Calculated properties

With HSE06+D3, we obtain for CdClI (space group P2_1/m) a shortest center-to-vertex distance in the Cd coordination polyhedron of 2.648 Å and a distance from Cd to its farthest first-shell neighbor of 2.985 Å.
Calculations on B2SbAs (space group P-4m2) with HSE yield an atomic volume of 15.7 Å^3/atom.
With LDA, we obtain for Li7Cu (space group Cmmm) (+3% shear strain between [010] and [100]) an electronic density of states near the Fermi level (within about 0.2 eV) of 0.394 states/eV per atom, an elastic strain energy of 0.798 meV atom⁻¹ and a shear stress σs of 0.543 GPa.
With PET-OMat-S (machine-learned potential), we obtain for RhPdMg4 (space group Cmmm) an enthalpy of formation of -0.46 eV atom⁻¹.